Simulation summary

We ran r2SCAN+rVV10 on BCLi2 in R3m and found that its E_form is -0.3 eV per atom. When Al3As4CdLi in P63mc is calculated with HSE06+D3, the E_form is -0.5 eV per atom.